Calculated properties

* Cl substituting for Co at the coincidence interface of Si-terminated CoSi2(111) with N-terminated WC-type TaN(0001), areal solute density 1/0.86 nm⁻², commensurate 7:12 surface cells, θ = 10.9°, ε(TaN) = -2.2%, -2.2%: r2SCAN meta-GGA (remark: not checked against measurements; an idealized interface, with no sites tried inside the TaN; a lower structure may exist; the clean interface may be only metastable; the conductor would break within itself first; the fracture surfaces are metastable) fracture-surface segregation energy of a substitutional solute relative to bulk CoSi2, solute on the CoSi2 side (negative if bound) -4.06 eV